Calculated properties

aqueous cleavage of the P-O bond of PO(OH)2-OPO(OH)2 (a cluster model of phosphosilicate glass) by F⁻, with 3 extra explicit water molecules and 1 M etchant, via an associative route; ωB97M-V/SMD//B3LYP-D4 (remark: this method missed its lab check); continuum solvation contribution to the Gibbs energy of activation at 25 °C: -22.6 kJ mol⁻¹; ZPE part of the Gibbs barrier (25 °C): 4.7 kJ mol⁻¹; ΔH‡_thermal (25 °C, excl. ZPE): -1.8 kJ mol⁻¹; entropic barrier −TΔS‡ at 25 °C: 5.4 kJ mol⁻¹